Calculated properties

Si-site-doped SiGe (F-43m) with 8.7×10²⁰ Sn atoms per cm³ (3.7% of that sublattice), ordered alloy supercell, periodic charge-neutral doping, pristine r2SCAN lattice constants, SOC not included by TASK on r2SCAN geometries (remark: not checked against measurements) → energy of the conduction valley at L relative to the band edge (undoped host) 0.541 eV, change on doping in the energy of the conduction valley at L relative to the band edge 0.006 eV
the hcp Ru(0001) / about 10 Å of melt-quenched Ti3SiN4 / hcp Ru(0001) junction, the lowest in energy of 3 small samples, listed from the bottom up, close-packed rows parallel by r2SCAN + Landauer transport (remark: this method missed its lab check on sharp joins of pure metals; a learned potential made the glass) → specific resistance 7.24 fΩ m², mean electron reflection probability 92.5 %, Landauer conductance per area 0.1276 ×10¹⁵ S/m²
gas-phase reaction AlMe2(SiH3) → AlMe2 + SiH3 by ωB97M(2)//PBE0-D3(BJ) (remark: not checked against measurements) → bond dissociation enthalpy at 298 K 295.3 kJ/mol
amorphous In-Ga-Zn oxide (In:Ga:Zn = 2:1:2), In atom (neighbours O at 2.12, 2.13, 2.16, 2.22, 2.24 and 2.35 Å; nearest metal Ga at 3.14 Å), defect-free, quenched sample 2 by r2SCAN ΔSCF (remark: not checked against measurements; a learned potential made the glass) → core-level In 3d binding-energy shift (relative to its element's mean in the defect-free film) 0.09 eV
amorphous In-Ga-Zn oxide (In:Ga:Zn = 1:2:1), O atom (bonded to 2 Ga and 2 Zn; 3.03 Å from the defect) at an O vacancy (charge 0; the missing O was bonded to 3 Ga; nearest metals Ga at 1.6 Å, Ga at 1.6 Å, Ga at 2.4 Å, Ga at 3.2 Å and Zn at 3.4 Å) by HSE06 on r2SCAN geometries (remark: such values missed their lab check; a learned potential made the glass) → quadrupole coupling C_Q of ¹⁷O 2.94 MHz
gaseous Co(CO)3⁻, singlet, anion of: tricarbonylcobalt by ωB97M-V//ωB97X-D3(BJ) → electronic energy of the triplet relative to the singlet 0.32 eV
HfN (Fm-3m), Mn migration by the vacancy mechanism, on Hf's site, paired with a vacancy of Hf, rich limits set by the pure elements or spontaneous vacancies, ignoring other compounds by optB86b-vdW on r2SCAN geometries (remark: the same calculation in r2SCAN missed its lab check; diffusion in real samples may be far faster) → activation energy of diffusion with equilibrium vacancies (Hf-rich) 5.03 eV, activation energy of diffusion with equilibrium vacancies (N-rich) 3.37 eV
H at the Σ5 (310)[001] symmetric tilt grain boundary of Cu (fcc), interstitial solute, areal density 4.95 nm⁻² by r2SCAN + Landauer transport (remark: this method missed its lab check on pure metals' clean boundaries; may not be converged) → specific resistance added to the clean boundary's 0.114 fΩ m², specific resistance 0.267 fΩ m², mean electron reflection probability 23.4 %, Landauer conductance per area 0.8770 ×10¹⁵ S/m²
borosilicate glass (BSG) with 4 B atoms per 15 Si atoms (Si30B8O72 cell), reaction B-O + HF → B-F + H-O of one molecule with one B-O bond, for one 1.37 Å B–O bond chosen for a low-energy transition state, attacked B bonded to 3 O, leaving O bonded to 1 B and 1 Si with a bond angle of 125° by PBE0-D3(BJ) on r2SCAN+rVV10 geometries (remark: barely checked against measurements; the glass is a bond-switching model; probably about 0.2 eV too low, to judge by coupled cluster on molecules; the attacked bond doesn't fully break) → transition-state energy (relative to the free gas and the empty glass) 0.54 eV, activation barrier (from the molecule's lowest state beside the bond) 0.93 eV
gaseous TaFCl, name: chlorofluorotantalum by r2SCAN-D4//ωB97X-D3(BJ) (remark: not checked against measurements; a ground state's spin is unsure) → vertical ionization energy 8.31 eV, adiabatic ionization energy 7.85 eV, vertical electron affinity 1.12 eV, adiabatic electron affinity 1.13 eV, anion vertical detachment energy 1.19 eV
hydroxyl-terminated α-Al2O3(0001) (15.3 μ-OH/nm²), band of the O-H stretch of weakly hydrogen-bonded OH bonded to two Al (3 modes per cell) at the reacting site after the step O-H* + HfCl4 → O-HfCl3* + HCl, 1.4 nm² per periodic cell by PBEsol (remark: the product may have lower forms) → mean length of the stretching bonds 0.979 Å
pseudomorphic Rh on bare WC(0001), ending in W by r2SCAN+rVV10 → biaxial misfit strain (positive if stretched) (against its own fcc (111)) 8.5 %
interstitial Rh in a-SiCN:H with 39 at.% H, charge +3, Fermi level at the gap centre, ⟨lowest-energy site⟩ averaged over the simulation cells by DD-PBE0 on r2SCAN geometries (remark: not checked against measurements; the glass is a bond-switching model) → solution energy (against a free Rh atom) 2.05 eV
Be_Al at the 180° domain wall parallel to (10-10) in hexagonal wurtzite AlN, zigzag inversion domain wall IDB*, defect charge -1, one defect in every 93 Å² of wall plane, wall held planar throughout its motion by r2SCAN on r2SCAN+rVV10 geometries (remark: not checked against measurements; uncorrected for its images' field, which can attract the wall) → barrier for the wall to step through the defect (easier direction) 2.764 eV, barrier for the wall to step through the defect (harder direction) 2.963 eV, highest overall climb for the wall to pass the defect (easier direction) 3.270 eV, highest overall climb for the wall to pass the defect (harder direction) 3.270 eV
W(110) (clean surface), tetrakis(dimethylamido)zirconium adsorbed on a full inhibitor layer of acetic acid (bound by AcOH → C2H3O2* + ½ H2; 7.4 per nm²), in-plane cell area 1.48 nm² by rev-vdW-DF2//r2SCAN+rVV10 (remark: not checked against measurements) → molecular adsorption energy (negative if bound) -0.51 eV
an isolated pair of neutral Mn and Ni atoms, lowest electronic state found, head-on collision, by centre-of-mass energy by scalar-relativistic r2SCAN (remark: not checked against measurements) → distance of closest approach (at 1 eV) 1.618 Å, distance of closest approach (at 3 eV) 1.523 Å, distance of closest approach (at 10 eV) 1.351 Å, distance of closest approach (at 30 eV) 1.150 Å, distance of closest approach (at 100 eV) 0.918 Å, distance of closest approach (at 300 eV) 0.711 Å